Calculated properties

[r2SCAN+rVV10] Ca2RuO3(OH)3 (space group R3): D_calc = 3.67 g cm⁻³, energy above the lowest-energy combination of other phases = 32 meV/atom, cohesive energy (E_coh) = 4.82 eV/atom
[r2SCAN meta-GGA] Ba2Ru2ZnSb4 (space group Pm): D_calc = 6.96 g cm⁻³, energy above the lowest-energy combination of other phases = 70 meV/atom, cohesive energy (E_coh) = 3.77 eV/atom, DOS at EF = 0.21 per eV per atom
[r2SCAN+rVV10] RbSrSb (space group P4/nmm): D_calc = 3.63 g cm⁻³, energy above the lowest-energy combination of other phases = 29 meV/atom, cohesive energy (E_coh) = 2.81 eV/atom
[r2SCAN meta-GGA] HfFeSi3 (space group P6_3/mmc): D_calc = 7.23 g cm⁻³, energy above the lowest-energy combination of other phases = 339 meV/atom, cohesive energy (E_coh) = 5.18 eV/atom, DOS at EF = 0.50 per eV per atom
[r2SCAN meta-GGA] BaTi2Se5 (space group P2_1/m): D_calc = 4.98 g cm⁻³, energy above the lowest-energy combination of other phases = 65 meV/atom, cohesive energy (E_coh) = 4.53 eV/atom, DOS at EF = 0.41 per eV per atom
[r2SCAN meta-GGA] AuScGeO5 (space group P-1): D_calc = 7.16 g cm⁻³, cohesive energy (E_coh) = 4.99 eV/atom
[r2SCAN meta-GGA] RbK5Si6B18 (space group Cm): D_calc = 2.73 g cm⁻³, energy above the lowest-energy combination of other phases = 32 meV/atom, cohesive energy (E_coh) = 4.90 eV/atom
[r2SCAN meta-GGA] CaCePaO5F (space group Cm): D_calc = 7.08 g cm⁻³, energy above the lowest-energy combination of other phases = 38 meV/atom, cohesive energy (E_coh) = 6.91 eV/atom
[r2SCAN meta-GGA] BiAlO3 (space group P212121), no spin: D_calc = 6.28 g cm⁻³, cohesive energy (E_coh) = 5.04 eV/atom [experimental value: BiAlO3 (perovskite, R3c): density 8.201 g/cm³ (from unit-cell volume)]
[r2SCAN meta-GGA] BaCaPd2O5 (space group P21/m): D_calc = 6.41 g cm⁻³, energy above the lowest-energy combination of other phases = 125 meV/atom, cohesive energy (E_coh) = 4.62 eV/atom
[r2SCAN meta-GGA] MnFeGe2 (space group Amm2): D_calc = 6.86 g cm⁻³, energy above the lowest-energy combination of other phases = 86 meV/atom, cohesive energy (E_coh) = 3.95 eV/atom, DOS at EF = 0.29 per eV per atom
[r2SCAN meta-GGA] zinc-blende Ge0.5Si0.5 (space group F-43m): D_calc = 3.92 g cm⁻³, energy above the lowest-energy combination of other phases = 13 meV/atom, cohesive energy (E_coh) = 4.26 eV/atom
[r2SCAN+U] Mg2Fe3SbO9 (space group P6_3/mcm): D_calc = 4.83 g cm⁻³, energy above the lowest-energy combination of other phases = 49 meV/atom
[r2SCAN meta-GGA] ZrMoGa3 (space group P-1): D_calc = 7.81 g cm⁻³, energy above the lowest-energy combination of other phases = 87 meV/atom, cohesive energy (E_coh) = 4.34 eV/atom, DOS at EF = 0.34 per eV per atom
[HSE06 hybrid DFT] Y5SiP3 (space group R3m): D_calc = 4.16 g cm⁻³, energy above the lowest-energy combination of other phases = 122 meV/atom
[r2SCAN meta-GGA] CoPd5Se4 (space group I222): D_calc = 8.95 g cm⁻³, energy above the lowest-energy combination of other phases = 72 meV/atom, cohesive energy (E_coh) = 3.78 eV/atom, DOS at EF = 0.53 per eV per atom